DFT results

compound; space group; method; formation energy [eV/atom]
C5H7N2O3PZn; P2_1/c; r²SCAN+rVV10; -0.62
Ta2BC; Cmcm; r²SCAN; -0.74
Mg-Rh-Al compound Mg2Rh3Al; Cmmm; r²SCAN; -0.75
Ni-Ir compound NiIr; P4/mmm; r²SCAN; 0.05
Pt3SnBi2; Cmcm; r²SCAN; -0.37
YBaON; Pca2_1; r²SCAN; -2.22
RbAgI2 (rubidium silver iodide); Cmcm; r²SCAN+rVV10; -0.98
Hf-Rh-Pt compound HfRhPt6; P4/mmm; r²SCAN; -0.55
Mg4Au2Sn; R-3m; r²SCAN; -0.39
Ba2YWO6 (barium yttrium tungsten oxide); R-3m; r²SCAN+U; -3.16
ScFeCo2Sb2 (scandium iron cobalt antimonide); Pmn2_1; r²SCAN; -0.31
Ir-Pd compound Ir8Pd; I4/mmm; r²SCAN; 0.05
AuGa4Te7 (gold gallium telluride); Pmn2_1; r²SCAN+rVV10; -0.24
Pr2Pd3Ge5 (praseodymium palladium germanide); Ibam; r²SCAN; -0.78
SrGeOS; Pbcm; r²SCAN; -1.84
PtIrO4 (platinum iridium oxide); Cmmm; r²SCAN; -0.76
Ba3PaTi2O9 (barium protactinium titanium oxide); P-3m1; r²SCAN; -3.46
Rb3KCd2H8 (rubidium potassium cadmium hydride); P-3m1; r²SCAN; -0.22
Pa4PSe2S; P2/m; r²SCAN; -1.49
SnN2F4; P-1; r²SCAN+rVV10; -1.85
Ca-La-Co compound CaLa4Co; P2_1/m; r²SCAN; 0.04
K3Ca2SbO6; C2/m; r²SCAN; -2.26
Y2AuP2O; C2/m; r²SCAN; -1.87
Ni2IrSe4 (nickel iridium selenide); Imma; r²SCAN; -0.36